formula	system	theory	minimum non-bonding separation of adsorbate I from surface Cl [Å]	largest change in I-H bond length on adsorption [Å]
HI adsorbed on Si(100)-(2×1), with one Cl on each dimer atom	coverage 0.85 per nm², intact	r2SCAN+rVV10	4.07	0.001